DFT results

BEEF-vdW predicts that TiAu₂Cu [P4/mmm] has a calculated energy band gap of 0.00 eV.

DFT-PBEsol gives FeCo2Ni2 [R3m] a mean atomic volume of 10.5 A^3/atom.

LAK predicts that a neutral H interstitial defect in CaInAlS₄ [Cmcm] (28 atoms per supercell, pure elements as reference) (remark: doubtful: it includes the strain energy of another functional's geometry) has an E_f of 1.56 eV.

DFT-PBEsol gives MgInBr₃ [Pnma] a ΔEf of -1.28 eV per atom.

AM05 gives an Ag₂Cu₃Al₈(110) slab [Cmmm] (20.5 Å slab) a calculated energy band gap of 0.00 eV.

PBEsol+DMFT predicts that TaVPd₆ [P4/mmm] has a largest screened d-shell local moment in the paramagnetic phase of 2.706 Bohr magnetons and a largest instantaneous d-shell magnetic moment of 2.994 Bohr magnetons.

DFT-HSE06 predicts that Ag substituting for In in ScPtIn2 [Cmcm] (1 in 16) has a substitution energy of 0.45 eV.

DFT-r2SCAN gives a neutral O interstitial defect in B₅PAs₂Sb₂ [Imm2] (50 atoms per supercell, pure elements as reference) an E_f of -1.74 eV.